Calculated properties

[HSE06] diamond cubic Si [Fd-3m], Au on Si's site next to interstitial C, charge -2, spin 1/2, about Cs symmetry, nucleus: Si with 4 Si at 2.34 to 2.36 Å, 3.23 Å from the atom with the most spin, mean of 2 alike (remark: the isotropic part lacks core polarization): isotropic HFCC of ²⁹Si = -30.4 MHz, axial component b of the ²⁹Si hyperfine tensor (A∥ = a + 2b) = -3.40 MHz